Task: estimate the DFT-LDA result for SnIr2GeTe8 [P-1] (remark: doubtful: it includes the strain energy of another functional's geometry).
Answer: ΔE_mix vs. C2/m IrSnTe4 and C2/m IrGeTe4 5.632 meV/atom